First-principles data

| formula | space group | case | functional | remark | result |
|---|---|---|---|---|---|
| hexagonal Sr3Mg3In2Ga | #189 | - | SOGGA | - | E_form -0.31 eV per atom |
| PdAu | R-3m | +1.5% biaxial strain in the (11-20) plane | r2SCAN | - | cell volume per atom 16.5 Å³/atom |
| tetragonal ScRu2P2 | #139 | - | PBEsol | - | density of states N(E) averaged over approximately EF ± 0.2 eV 0.399 states/eV per atom |
| tetragonal Nb2VPt | #131 | AFM, alternating (001) planes | HSEsol | - | density of states N(E) averaged over approximately EF ± 0.4 eV 0.554 states/eV per atom; highest spin magnetic moment among all atomic sites 1.876 Bohr magnetons; energy relative to the ferromagnetically initialized configuration -223.2 meV per V atom |
| Pt2TiTeSe5 | Cm | on the lattice of Pt2PdTeSe5 | PBEsol | - | bulk modulus B0 66 GPa |
| trigonal Rb2CuNiCl6 | #164 | (0001) in-plane biaxial strain of +2%, no out-of-plane cell relaxation | r2SCAN | - | mean nearest-neighbour (NN) spacing 2.641 Å; min. Cl–1NN distance 2.410 Å; maximum distance from Cl to its first-shell neighbors 2.432 Å |
| cubic In3GaO | #221 | cell parameters taken from Y3GaO | r2SCAN | - | calculated electronic band gap 0.00 eV |
| monoclinic C2H4Sb4 | #9 | at 3 gigapascals | PET-MAD-S 1.6+D3(BJ) (machine-learned potential) | - | lowest zone-centre optic mode frequency (negative when imaginary) 54.36 cm^-1 |
| VCd3 | Pm-3m | - | PBEsol+SOC | not the ground state | density of states N(E) averaged over approximately EF ± 0.2 eV 0.874 states/eV per atom; highest spin magnetic moment among all atomic sites 2.411 Bohr magnetons; maximum on-site orbital magnetic moment (absolute value) 0.083 Bohr magnetons |
| tetragonal YC2 | #139 | -2% [110] uniaxial strain | r2SCAN | - | density of states N(E) averaged over approximately EF ± 0.2 eV 0.241 states/eV per atom; mean magnitude of the group velocity on the Fermi surface 9.612 10⁵ m/s; E(ε) − E(0) 3.760 meV per atom; stress along the uniaxial loading direction (positive for tension) -4.581 GPa |
| tetragonal IrPt | #141 | - | r2SCAN | - | Debye characteristic temperature from elastic data 350.9 K |
| orthorhombic Mn4PdFe | #38 | - | PBEsol | doubtful | calculated electronic band gap 0.00 eV |